Relaxed structures from a DFT study of the reaction O-H* + Zr(NMe2)4 → O-Zr(NMe2)3* + HNMe2 (with further changes of bonds; Zr(NMe2)4 = tetrakis(dimethylamido)zirconium) on TiN(111), with a full layer of O in the places of the next N, and H on one O in three

They can include metastable forms and reference structures, such as a clean host or a free molecule. Learned potentials proposed many of the starting structures, and made any amorphous part.

A slab (C8H28N40O24Ti48Zr), relaxed in r2SCAN+rVV10 with the first 48 atoms held:
149
Lattice="10.3475 0 0 -5.1737 8.9612 0 0 0 32.5" pbc="T T F"
O 1.725 0 6
O 6.898 0 6
O -0.862 1.494 6
O 4.312 1.494 6
O 1.725 2.987 6
O 6.898 2.987 6
O -0.862 4.481 6
O 4.312 4.481 6
O -3.449 5.974 6
O 1.725 5.974 6
O -0.862 7.468 6
O 4.312 7.468 6
Ti 3.449 0 6.95
Ti 8.623 0 6.95
Ti 0.862 1.494 6.95
Ti 6.036 1.494 6.95
Ti -1.725 2.987 6.95
Ti 3.449 2.987 6.95
Ti 0.862 4.481 6.95
Ti 6.036 4.481 6.95
Ti -1.725 5.974 6.95
Ti 3.449 5.974 6.95
Ti -4.312 7.468 6.95
Ti 0.862 7.468 6.95
N 0 0 8.17
N 5.174 0 8.17
N 2.587 1.494 8.17
N 7.761 1.494 8.17
N 0 2.987 8.17
N 5.174 2.987 8.17
N -2.587 4.481 8.17
N 2.587 4.481 8.17
N 0 5.974 8.17
N 5.174 5.974 8.17
N -2.587 7.468 8.17
N 2.587 7.468 8.17
Ti 1.725 0 9.389
Ti 6.898 0 9.389
Ti -0.862 1.494 9.389
Ti 4.312 1.494 9.389
Ti 1.725 2.987 9.389
Ti 6.898 2.987 9.389
Ti -0.862 4.481 9.389
Ti 4.312 4.481 9.389
Ti -3.449 5.974 9.389
Ti 1.725 5.974 9.389
Ti -0.862 7.468 9.389
Ti 4.312 7.468 9.389
N 8.623 0.001 10.612
N 0.862 1.497 10.611
N 6.036 1.491 10.612
N -1.725 2.987 10.611
N 3.452 2.986 10.613
N 0.861 4.48 10.613
N 6.033 4.479 10.613
N -1.729 5.974 10.615
N 3.45 5.978 10.613
N -4.309 7.47 10.615
N 0.863 7.464 10.613
N -1.725 8.955 10.616
Ti -0.001 0.003 11.839
Ti 2.583 1.486 11.83
Ti 7.759 1.496 11.817
Ti 5.181 2.975 11.848
Ti 2.587 4.482 11.822
Ti 7.757 4.479 11.845
Ti -0.01 5.98 11.834
Ti 5.183 5.974 11.835
Ti 0.003 8.96 11.841
Ti -0.007 2.987 11.851
Ti -2.589 7.461 11.852
Ti 2.589 7.476 11.853
N 6.895 0 13.058
N 4.312 1.503 13.052
N 9.485 1.49 13.057
N 1.727 2.984 13.06
N 6.897 2.984 13.057
N -0.855 4.473 13.051
N 4.306 4.487 13.063
N -3.444 5.983 13.08
N 1.723 5.973 13.064
N -0.871 7.463 13.081
N 4.301 7.462 13.055
N -3.444 8.953 13.077
Ti 8.639 -0.001 14.227
Ti 3.503 0.067 14.249
Ti 6.021 1.468 14.224
Ti -1.735 3.006 14.217
Ti 6.048 4.515 14.244
Ti 5.948 7.476 14.248
Ti 0.889 1.466 14.268
Ti 3.417 2.993 14.27
Ti 0.885 4.498 14.264
Ti -1.696 5.883 14.257
Ti 3.449 5.964 14.295
Ti 0.832 7.451 14.273
O -0.007 0.016 15.297
O 5.187 0.002 15.306
O 2.588 1.494 15.282
O 0.01 2.983 15.256
O 5.163 2.987 15.255
O 7.747 4.43 15.349
O 2.589 4.48 15.283
O -0.001 5.969 15.283
O 5.169 5.974 15.281
O 2.576 7.472 15.266
O -2.589 7.466 15.391
O 7.771 1.489 15.533
H -2.6 7.503 16.35
H -0.366 2.929 16.607
H 5.513 3.004 16.57
H 2.427 8.284 16.62
H 4.499 8.227 17.323
Zr 7.709 1.924 17.531
H -1.376 4.923 17.512
H 0.435 8.109 17.483
H 0.369 4.786 17.566
H 4.71 4.815 17.594
H 6.454 4.995 17.586
N 2.461 8.59 17.625
N -0.654 2.949 17.67
N 5.772 3.004 17.659
H 4.718 1.188 17.8
H 0.429 1.164 17.922
H 3.728 2.624 17.99
C -0.556 4.386 17.992
C 5.636 4.423 18.027
H 1.375 2.633 18.129
H 3.629 6.884 18.059
C 3.734 7.973 18.062
C 4.698 2.185 18.245
C 1.25 7.961 18.195
C 0.403 2.174 18.336
H 1.41 6.884 18.299
H -0.567 4.545 19.072
H 5.621 4.547 19.112
H 4.038 8.312 19.05
H 0.981 8.386 19.16
H 4.809 2.113 19.329
H 0.232 2.128 19.414
H 7.708 3.728 19.362
N 7.73 1.618 19.612
C 7.731 2.964 20.149
H 2.59 8.62 20.388
C 7.775 0.694 20.717
H -1.717 3.17 20.752
H 6.854 3.154 20.788
H 8.682 0.84 21.327
H 6.917 0.836 21.394

A slab (C8H28N40O24Ti48Zr), relaxed in r2SCAN+rVV10 with the first 48 atoms held:
149
Lattice="10.3475 0 0 -5.1737 8.9612 0 0 0 32.5" pbc="T T F"
O 1.725 0 6
O 6.898 0 6
O -0.862 1.494 6
O 4.312 1.494 6
O 1.725 2.987 6
O 6.898 2.987 6
O -0.862 4.481 6
O 4.312 4.481 6
O -3.449 5.974 6
O 1.725 5.974 6
O -0.862 7.468 6
O 4.312 7.468 6
Ti 3.449 0 6.95
Ti 8.623 0 6.95
Ti 0.862 1.494 6.95
Ti 6.036 1.494 6.95
Ti -1.725 2.987 6.95
Ti 3.449 2.987 6.95
Ti 0.862 4.481 6.95
Ti 6.036 4.481 6.95
Ti -1.725 5.974 6.95
Ti 3.449 5.974 6.95
Ti -4.312 7.468 6.95
Ti 0.862 7.468 6.95
N 0 0 8.17
N 5.174 0 8.17
N 2.587 1.494 8.17
N 7.761 1.494 8.17
N 0 2.987 8.17
N 5.174 2.987 8.17
N -2.587 4.481 8.17
N 2.587 4.481 8.17
N 0 5.974 8.17
N 5.174 5.974 8.17
N -2.587 7.468 8.17
N 2.587 7.468 8.17
Ti 1.725 0 9.389
Ti 6.898 0 9.389
Ti -0.862 1.494 9.389
Ti 4.312 1.494 9.389
Ti 1.725 2.987 9.389
Ti 6.898 2.987 9.389
Ti -0.862 4.481 9.389
Ti 4.312 4.481 9.389
Ti -3.449 5.974 9.389
Ti 1.725 5.974 9.389
Ti -0.862 7.468 9.389
Ti 4.312 7.468 9.389
N 8.623 0.001 10.611
N 0.862 1.492 10.612
N 6.036 1.499 10.616
N -1.724 2.989 10.613
N 3.452 2.984 10.615
N 0.863 4.477 10.613
N 6.032 4.479 10.615
N -1.726 5.974 10.613
N 3.446 5.975 10.613
N 0.865 7.468 10.612
N 6.035 7.466 10.612
N -1.725 8.957 10.611
Ti 5.172 0.006 11.83
Ti 2.586 1.489 11.839
Ti 7.763 1.491 11.838
Ti 2.596 4.478 11.834
Ti 7.752 4.474 11.833
Ti 0.001 5.97 11.822
Ti 5.17 5.974 11.845
Ti -2.595 7.468 11.849
Ti 2.594 7.479 11.849
Ti 5.173 8.956 11.817
Ti 0.002 2.979 11.851
Ti 5.17 2.993 11.852
N 1.725 0.002 13.057
N 4.317 1.5 13.076
N 9.482 1.49 13.058
N 1.715 2.991 13.054
N 6.89 2.989 13.08
N -0.863 4.479 13.063
N 4.317 4.47 13.08
N -3.442 5.98 13.051
N 1.719 5.966 13.063
N -0.859 7.468 13.06
N 4.31 7.469 13.057
N 1.725 8.949 13.053
Ti 8.605 0.02 14.226
Ti 6.089 1.423 14.247
Ti 0.881 1.491 14.226
Ti 3.361 2.976 14.248
Ti 3.461 5.938 14.243
Ti 6.025 7.446 14.217
Ti 3.476 0.027 14.264
Ti 8.592 3.003 14.272
Ti 0.863 4.49 14.295
Ti 6.064 4.57 14.256
Ti -1.701 5.952 14.263
Ti 0.834 7.461 14.273
O 2.578 1.475 15.3
O 7.775 1.489 15.303
O -0.012 2.979 15.262
O -2.588 4.482 15.284
O 2.581 4.476 15.281
O 0.001 5.971 15.283
O 5.164 6.019 15.346
O -2.576 7.47 15.253
O 2.579 7.464 15.261
O 0 8.958 15.282
O 5.172 2.986 15.39
O 0.01 0.003 15.533
H 5.164 2.95 16.349
H -0.189 2.183 16.613
H 2.964 7.422 16.582
H -2.925 7.577 16.589
H 1.856 2.362 17.323
H 8.14 2.248 17.471
H 6.529 5.569 17.53
Zr 5.147 8.553 17.536
N -0.158 1.883 17.621
H 2.278 5.546 17.579
H 4.028 5.461 17.571
H -2.082 5.795 17.594
N 3.24 7.413 17.662
N -3.196 7.578 17.665
H 7.266 0.206 17.837
H 2.969 0.46 17.873
C 3.18 5.983 18.016
C -3.03 6.153 18.008
H -1.172 8.01 18.049
C 1.083 2.554 18.071
H 0.92 3.636 18.102
H 1.189 7.675 18.053
C -1.401 2.464 18.174
H -1.299 3.552 18.237
C 2.139 8.17 18.28
C -2.161 8.414 18.291
H 1.41 2.203 19.048
H 3.171 5.851 19.1
H -3.04 6.007 19.09
H 8.705 2.061 19.155
H 5.209 6.755 19.373
H 2.277 8.248 19.361
H -2.296 8.455 19.374
N 5.158 8.865 19.616
C 5.202 7.521 20.158
H -0.04 1.865 20.385
C -0.004 0.833 20.718
H -4.242 7.348 20.765
H 4.329 7.302 20.793
H 0.901 0.714 21.335
H 9.485 0.67 21.389

A slab (C8H28N40O24Ti48Zr), relaxed in r2SCAN+rVV10 with the first 48 atoms held:
149
Lattice="10.3475 0 0 -5.1737 8.9612 0 0 0 32.5" pbc="T T F"
O 1.725 0 6
O 6.898 0 6
O -0.862 1.494 6
O 4.312 1.494 6
O 1.725 2.987 6
O 6.898 2.987 6
O -0.862 4.481 6
O 4.312 4.481 6
O -3.449 5.974 6
O 1.725 5.974 6
O -0.862 7.468 6
O 4.312 7.468 6
Ti 3.449 0 6.95
Ti 8.623 0 6.95
Ti 0.862 1.494 6.95
Ti 6.036 1.494 6.95
Ti -1.725 2.987 6.95
Ti 3.449 2.987 6.95
Ti 0.862 4.481 6.95
Ti 6.036 4.481 6.95
Ti -1.725 5.974 6.95
Ti 3.449 5.974 6.95
Ti -4.312 7.468 6.95
Ti 0.862 7.468 6.95
N 0 0 8.17
N 5.174 0 8.17
N 2.587 1.494 8.17
N 7.761 1.494 8.17
N 0 2.987 8.17
N 5.174 2.987 8.17
N -2.587 4.481 8.17
N 2.587 4.481 8.17
N 0 5.974 8.17
N 5.174 5.974 8.17
N -2.587 7.468 8.17
N 2.587 7.468 8.17
Ti 1.725 0 9.389
Ti 6.898 0 9.389
Ti -0.862 1.494 9.389
Ti 4.312 1.494 9.389
Ti 1.725 2.987 9.389
Ti 6.898 2.987 9.389
Ti -0.862 4.481 9.389
Ti 4.312 4.481 9.389
Ti -3.449 5.974 9.389
Ti 1.725 5.974 9.389
Ti -0.862 7.468 9.389
Ti 4.312 7.468 9.389
N 0.862 1.493 10.611
N 6.038 1.497 10.613
N -1.72 2.988 10.612
N 3.455 2.984 10.616
N 0.862 4.477 10.614
N 6.033 4.48 10.615
N -1.728 5.976 10.612
N 3.446 5.974 10.611
N 0.863 7.468 10.612
N 6.033 7.467 10.61
N -1.724 8.959 10.611
N 3.448 8.959 10.612
Ti -0.002 0.002 11.82
Ti 5.171 0.009 11.826
Ti 2.584 1.495 11.839
Ti 7.767 1.496 11.841
Ti 2.594 4.476 11.831
Ti 7.76 4.47 11.832
Ti -0.003 5.969 11.824
Ti 5.17 5.977 11.838
Ti -2.601 7.471 11.849
Ti 0.007 2.975 11.852
Ti 5.183 2.985 11.852
Ti 2.586 7.465 11.855
N -0.861 1.493 13.064
N 4.315 1.5 13.075
N 1.71 2.987 13.062
N 6.878 2.987 13.074
N -0.865 4.48 13.069
N 4.309 4.474 13.078
N -3.441 5.978 13.055
N 1.728 5.976 13.059
N -0.855 7.464 13.059
N 4.318 7.466 13.062
N -3.445 8.953 13.05
N 1.726 8.953 13.053
Ti 8.622 0.015 14.228
Ti 0.898 1.442 14.21
Ti 8.542 2.99 14.233
Ti 0.893 4.552 14.248
Ti 6.065 4.562 14.247
Ti 6.022 7.453 14.248
Ti 3.478 0.017 14.251
Ti 6.087 1.418 14.253
Ti 3.355 2.97 14.251
Ti 3.458 5.945 14.275
Ti -1.716 5.961 14.287
Ti 0.843 7.466 14.285
O -2.581 7.475 15.243
O 2.57 1.475 15.306
O 7.78 1.481 15.307
O -0.004 2.986 15.304
O -2.587 4.484 15.278
O 2.586 4.477 15.282
O -0.007 5.974 15.282
O 5.168 5.983 15.3
O 2.581 7.464 15.251
O -0.003 8.958 15.286
O 5.171 2.985 15.386
O -5.166 8.956 15.522
H -0.03 2.741 16.273
H 5.172 3.004 16.346
H 3 7.903 16.64
H -2.893 8.164 16.614
H -1.494 3.887 17.479
Zr 0.015 0.266 17.649
H 3.106 1.128 17.639
H 0.886 4.168 17.644
H 4.354 6.181 17.627
N -3.096 8.262 17.643
H 8.127 2.31 17.669
H 2.609 6.004 17.651
H 6.689 6.223 17.685
H -1.925 6.517 17.686
N 3.276 8.001 17.661
H 6.991 0.545 17.79
N -0.118 2.325 17.847
H 1.938 2.795 17.939
C -1.424 2.953 18.052
C 3.438 6.588 18.064
C -2.879 6.87 18.092
H -1.073 8.703 18.052
C 3.113 0.192 18.197
C 0.972 3.228 18.206
H 1.259 7.905 18.266
C 2.104 8.599 18.322
H -1.609 3.173 19.112
H 3.452 6.5 19.148
H -2.86 6.816 19.178
H 2.93 0.367 19.259
H 0.971 3.464 19.279
H 2.33 8.822 19.367
N 0.044 0.001 19.751
H 5.472 6.863 19.806
H -0.249 2.026 20.27
C 5.368 7.715 20.474
C -0.116 1.055 20.736
H 4.502 7.521 21.128
H -4.093 7.736 21.13
H 9.36 0.867 21.385
H 0.76 1.115 21.403

A slab (C8H28N40O24Ti48Zr), relaxed in r2SCAN+rVV10 with the first 48 atoms held:
149
Lattice="10.3475 0 0 -5.1737 8.9612 0 0 0 32.5" pbc="T T F"
O 1.725 0 6
O 6.898 0 6
O -0.862 1.494 6
O 4.312 1.494 6
O 1.725 2.987 6
O 6.898 2.987 6
O -0.862 4.481 6
O 4.312 4.481 6
O -3.449 5.974 6
O 1.725 5.974 6
O -0.862 7.468 6
O 4.312 7.468 6
Ti 3.449 0 6.95
Ti 8.623 0 6.95
Ti 0.862 1.494 6.95
Ti 6.036 1.494 6.95
Ti -1.725 2.987 6.95
Ti 3.449 2.987 6.95
Ti 0.862 4.481 6.95
Ti 6.036 4.481 6.95
Ti -1.725 5.974 6.95
Ti 3.449 5.974 6.95
Ti -4.312 7.468 6.95
Ti 0.862 7.468 6.95
N 0 0 8.17
N 5.174 0 8.17
N 2.587 1.494 8.17
N 7.761 1.494 8.17
N 0 2.987 8.17
N 5.174 2.987 8.17
N -2.587 4.481 8.17
N 2.587 4.481 8.17
N 0 5.974 8.17
N 5.174 5.974 8.17
N -2.587 7.468 8.17
N 2.587 7.468 8.17
Ti 1.725 0 9.389
Ti 6.898 0 9.389
Ti -0.862 1.494 9.389
Ti 4.312 1.494 9.389
Ti 1.725 2.987 9.389
Ti 6.898 2.987 9.389
Ti -0.862 4.481 9.389
Ti 4.312 4.481 9.389
Ti -3.449 5.974 9.389
Ti 1.725 5.974 9.389
Ti -0.862 7.468 9.389
Ti 4.312 7.468 9.389
N 8.623 0 10.612
N 0.862 1.496 10.615
N 6.032 1.495 10.608
N -1.724 2.987 10.61
N 3.447 2.986 10.612
N 0.863 4.476 10.613
N 6.033 4.478 10.609
N -1.724 5.975 10.612
N 3.449 5.978 10.615
N -4.308 7.47 10.616
N 0.867 7.465 10.616
N -1.726 8.956 10.615
Ti 5.183 0.002 11.842
Ti 2.591 1.487 11.837
Ti 7.757 1.489 11.822
Ti 5.163 2.986 11.842
Ti -2.589 4.487 11.817
Ti 2.59 4.483 11.835
Ti 0.002 5.973 11.839
Ti 5.184 5.971 11.842
Ti -2.579 7.459 11.848
Ti 2.598 7.475 11.843
Ti 5.172 8.957 11.844
Ti -0.017 2.987 11.851
N 6.901 2.985 13.043
N 4.311 4.468 13.05
N -0.849 1.494 13.053
N 4.312 1.501 13.054
N 1.737 2.987 13.078
N -0.846 4.478 13.053
N -3.447 5.986 13.067
N 1.718 5.969 13.074
N -0.886 7.455 13.07
N 4.288 7.482 13.073
N -3.453 8.959 13.078
N 1.728 8.95 13.069
Ti 3.479 0.064 14.241
Ti 6.027 1.462 14.236
Ti -1.72 2.987 14.215
Ti 6.035 4.509 14.21
Ti -1.712 5.881 14.243
Ti 3.481 5.913 14.22
Ti 0.77 7.448 14.243
Ti 8.632 0.097 14.254
Ti 0.888 1.491 14.306
Ti 3.463 2.98 14.284
Ti 0.885 4.473 14.324
Ti 5.942 7.48 14.252
O 0.004 8.948 15.241
O -0.011 0.019 15.275
O 2.597 1.487 15.28
O -0.006 2.981 15.264
O 2.607 4.485 15.281
O -0.001 5.957 15.27
O 5.173 5.967 15.257
O 7.687 1.593 15.367
O 5.298 2.978 15.404
O 7.716 4.401 15.388
O -2.591 7.459 15.375
O 2.579 7.468 15.376
H -2.555 7.436 16.339
H 2.569 7.423 16.337
H 4.368 4.577 16.646
H -0.923 2.158 16.725
Zr 6.797 3.15 17.098
H -1.394 5.571 17.116
H 4.52 0.957 17.17
H 8.113 0.222 17.529
H 3.338 2.761 17.583
N 4.613 4.432 17.62
H 9.883 0.177 17.727
N 9.014 2.116 17.659
H 5.469 6.344 17.827
C 8.964 0.688 18.025
H 3.695 6.31 17.964
C 4.981 0.781 18.139
H -0.117 3.776 18.054
C -1.86 5.686 18.092
H 0.195 8.711 18.134
C 3.518 3.641 18.196
H 2.589 4.224 18.23
C 4.624 5.775 18.209
H -2.319 6.696 18.158
N 6.038 1.737 18.412
N 7.513 4.657 18.359
C -0.366 2.822 18.511
H 0.557 2.238 18.617
H -1.054 5.693 18.844
H 4.199 0.83 18.913
H 8.833 0.595 19.101
H 3.784 3.327 19.208
H 4.687 5.707 19.294
H -0.79 2.999 19.501
C 7.09 4.759 19.741
C 6.501 1.553 19.771
H 6.223 4.131 19.948
H 6.746 0.499 19.969
H 7.388 2.15 19.984
H 6.82 5.795 19.998
H -2.454 4.467 20.439
H 5.723 1.837 20.5

A slab (C8H28N40O24Ti48Zr), relaxed in r2SCAN+rVV10 with the first 48 atoms held:
149
Lattice="10.3475 0 0 -5.1737 8.9612 0 0 0 32.5" pbc="T T F"
O 1.725 0 6
O 6.898 0 6
O -0.862 1.494 6
O 4.312 1.494 6
O 1.725 2.987 6
O 6.898 2.987 6
O -0.862 4.481 6
O 4.312 4.481 6
O -3.449 5.974 6
O 1.725 5.974 6
O -0.862 7.468 6
O 4.312 7.468 6
Ti 3.449 0 6.95
Ti 8.623 0 6.95
Ti 0.862 1.494 6.95
Ti 6.036 1.494 6.95
Ti -1.725 2.987 6.95
Ti 3.449 2.987 6.95
Ti 0.862 4.481 6.95
Ti 6.036 4.481 6.95
Ti -1.725 5.974 6.95
Ti 3.449 5.974 6.95
Ti -4.312 7.468 6.95
Ti 0.862 7.468 6.95
N 0 0 8.17
N 5.174 0 8.17
N 2.587 1.494 8.17
N 7.761 1.494 8.17
N 0 2.987 8.17
N 5.174 2.987 8.17
N -2.587 4.481 8.17
N 2.587 4.481 8.17
N 0 5.974 8.17
N 5.174 5.974 8.17
N -2.587 7.468 8.17
N 2.587 7.468 8.17
Ti 1.725 0 9.389
Ti 6.898 0 9.389
Ti -0.862 1.494 9.389
Ti 4.312 1.494 9.389
Ti 1.725 2.987 9.389
Ti 6.898 2.987 9.389
Ti -0.862 4.481 9.389
Ti 4.312 4.481 9.389
Ti -3.449 5.974 9.389
Ti 1.725 5.974 9.389
Ti -0.862 7.468 9.389
Ti 4.312 7.468 9.389
N 0.862 1.497 10.612
N 6.031 1.493 10.614
N -1.724 2.984 10.611
N 3.45 2.99 10.615
N 0.863 4.483 10.611
N 6.035 4.474 10.615
N -1.725 5.973 10.612
N 3.45 5.977 10.611
N -4.307 7.466 10.614
N 0.864 7.467 10.612
N -1.728 8.957 10.613
N 3.448 8.96 10.612
Ti 2.595 1.489 11.833
Ti 7.752 1.498 11.827
Ti 5.17 2.978 11.85
Ti -2.587 4.482 11.84
Ti 2.584 4.484 11.835
Ti -0.004 5.978 11.818
Ti 5.173 5.966 11.832
Ti -5.17 8.96 11.824
Ti -0.006 8.956 11.844
Ti 0.002 2.999 11.85
Ti -2.579 7.455 11.852
Ti 2.586 7.466 11.854
N 1.722 0.002 13.069
N 4.319 1.509 13.074
N 9.482 1.486 13.061
N 1.714 2.98 13.054
N 6.89 2.985 13.076
N -0.862 4.474 13.052
N 4.317 4.476 13.076
N -3.444 5.986 13.061
N 1.722 5.968 13.06
N -0.864 7.464 13.065
N 4.308 7.464 13.059
N 1.729 8.953 13.052
Ti 3.477 0.062 14.232
Ti 3.362 3 14.245
Ti 0.878 4.484 14.239
Ti -1.709 5.922 14.215
Ti 0.849 7.481 14.228
Ti 8.635 0.013 14.274
Ti 6.069 1.408 14.252
Ti 0.863 1.481 14.294
Ti 8.592 2.967 14.263
Ti 6.095 4.549 14.25
Ti 3.472 5.948 14.272
Ti 5.964 7.473 14.256
O -0.014 2.986 15.249
O -0.001 0.004 15.28
O 2.58 1.497 15.274
O 7.759 1.489 15.281
O -2.569 4.479 15.301
O 2.579 4.493 15.297
O 5.174 5.97 15.281
O -2.593 7.467 15.304
O 2.593 7.46 15.254
O -0.006 8.93 15.319
O 5.173 2.986 15.386
O -0.003 5.961 15.531
H 5.166 3.014 16.346
H -2.342 7.42 16.305
H -0.316 3.742 16.62
H 2.17 7.278 16.647
H 1.753 3.563 17.27
H 2.363 0.327 17.486
H 6.48 0.327 17.541
H 4.109 0.366 17.563
H 8.027 3.656 17.558
N -0.264 4.002 17.632
Zr -0.126 6.286 17.609
H 8.214 0.082 17.675
N 1.904 7.272 17.691
N -1.901 7.405 17.764
H 2.889 5.426 17.916
H -3.984 7.151 17.93
H 0.844 2.234 17.981
C 0.994 3.317 18.017
C 2.071 8.696 18.046
C -1.946 8.846 17.996
H -3.056 5.671 18.082
H 3.93 6.836 18.081
H 8.959 2.312 18.215
C -1.483 3.401 18.21
C 2.939 6.437 18.323
C -3.058 6.731 18.344
H 1.335 3.612 19.006
H 3.165 0.12 19.068
H 2.018 8.836 19.126
H -1.673 3.76 19.22
H 2.799 6.406 19.405
H -3.08 6.826 19.439
H -0.057 8.053 19.498
N -0.02 5.934 19.679
C -0.007 7.265 20.259
H -0.007 3.953 20.402
C 0.072 4.978 20.754
H 0.911 7.453 20.84
H -0.863 7.43 20.931
H 1.025 5.068 21.302
H -0.729 5.134 21.494

A slab (C8H28N40O24Ti48Zr), relaxed in r2SCAN+rVV10 with the first 48 atoms held:
149
Lattice="10.3475 0 0 -5.1737 8.9612 0 0 0 32.5" pbc="T T F"
O 1.725 0 6
O 6.898 0 6
O -0.862 1.494 6
O 4.312 1.494 6
O 1.725 2.987 6
O 6.898 2.987 6
O -0.862 4.481 6
O 4.312 4.481 6
O -3.449 5.974 6
O 1.725 5.974 6
O -0.862 7.468 6
O 4.312 7.468 6
Ti 3.449 0 6.95
Ti 8.623 0 6.95
Ti 0.862 1.494 6.95
Ti 6.036 1.494 6.95
Ti -1.725 2.987 6.95
Ti 3.449 2.987 6.95
Ti 0.862 4.481 6.95
Ti 6.036 4.481 6.95
Ti -1.725 5.974 6.95
Ti 3.449 5.974 6.95
Ti -4.312 7.468 6.95
Ti 0.862 7.468 6.95
N 0 0 8.17
N 5.174 0 8.17
N 2.587 1.494 8.17
N 7.761 1.494 8.17
N 0 2.987 8.17
N 5.174 2.987 8.17
N -2.587 4.481 8.17
N 2.587 4.481 8.17
N 0 5.974 8.17
N 5.174 5.974 8.17
N -2.587 7.468 8.17
N 2.587 7.468 8.17
Ti 1.725 0 9.389
Ti 6.898 0 9.389
Ti -0.862 1.494 9.389
Ti 4.312 1.494 9.389
Ti 1.725 2.987 9.389
Ti 6.898 2.987 9.389
Ti -0.862 4.481 9.389
Ti 4.312 4.481 9.389
Ti -3.449 5.974 9.389
Ti 1.725 5.974 9.389
Ti -0.862 7.468 9.389
Ti 4.312 7.468 9.389
N 0.863 1.494 10.612
N 6.03 1.497 10.617
N -1.723 2.984 10.611
N 3.451 2.99 10.613
N 0.861 4.478 10.611
N 6.037 4.478 10.615
N -1.724 5.972 10.611
N 3.448 5.979 10.612
N -4.308 7.465 10.612
N 0.862 7.468 10.612
N -1.727 8.96 10.611
N 3.446 8.959 10.614
Ti 2.596 1.496 11.827
Ti 7.752 1.497 11.831
Ti -2.583 4.478 11.838
Ti 2.587 4.487 11.84
Ti 0.003 5.974 11.818
Ti 5.164 5.969 11.833
Ti 0.001 8.959 11.84
Ti 5.171 8.956 11.823
Ti -0.001 2.986 11.855
Ti 5.167 2.994 11.851
Ti -2.577 7.457 11.852
Ti 2.572 7.469 11.853
N 1.719 0.005 13.061
N -0.862 1.498 13.058
N 4.314 1.499 13.077
N 1.718 2.984 13.051
N 6.895 2.981 13.079
N -0.867 4.484 13.06
N 4.323 4.463 13.074
N -3.449 5.982 13.056
N 1.725 5.976 13.063
N -0.873 7.468 13.051
N 4.313 7.465 13.069
N 1.731 8.948 13.062
Ti 8.67 0.062 14.245
Ti 6.067 1.405 14.25
Ti 0.876 4.489 14.222
Ti 6.093 4.546 14.249
Ti 3.494 5.907 14.235
Ti -1.725 5.954 14.245
Ti 0.798 7.473 14.212
Ti 3.449 0.033 14.264
Ti 0.87 1.475 14.279
Ti 3.358 2.996 14.252
Ti 8.596 2.98 14.281
Ti 6.02 7.47 14.286
O 0.002 2.982 15.249
O 2.583 1.494 15.287
O 7.759 1.489 15.283
O -2.573 4.473 15.298
O 2.569 4.499 15.305
O 5.177 5.976 15.281
O -2.585 7.477 15.25
O 2.586 7.465 15.301
O -0.014 8.94 15.307
O -5.171 8.956 15.281
O 5.173 2.984 15.386
O -0.005 5.967 15.523
H 5.187 2.984 16.347
H 2.379 7.318 16.269
H 0.302 3.548 16.628
H -1.915 7.414 16.647
H 7.581 0.217 17.434
H -2.662 5.296 17.549
H -3.757 6.657 17.511
H 4.095 7.413 17.627
N 0.319 3.797 17.66
H 2.413 3.993 17.665
Zr 0.252 6.068 17.655
N -1.723 7.196 17.662
H -0.549 1.887 17.786
H -1.705 3.215 17.809
H 3.597 5.74 17.813
N 2.017 7.132 17.838
H 0.74 8.81 17.781
H 3.907 0.272 17.89
H 1.843 2.353 17.897
C -2.844 6.283 17.983
C 1.765 8.554 18.07
C -0.728 2.895 18.176
C 1.646 3.397 18.162
C 3.391 6.756 18.154
H -2.914 8.796 18.341
C -1.87 8.469 18.383
H -2.979 6.217 19.061
H 1.916 8.832 19.121
H 1.692 3.534 19.245
H 3.593 6.824 19.231
H -0.717 2.876 19.264
H -1.56 8.353 19.424
H -1.696 4.718 19.832
N 0.042 5.921 19.758
H 1.753 7.05 20.261
C -1.001 5.232 20.491
C 0.928 6.526 20.735
H -1.585 5.929 21.116
H -0.577 4.482 21.179
H 1.355 5.766 21.41
H 0.391 7.244 21.377
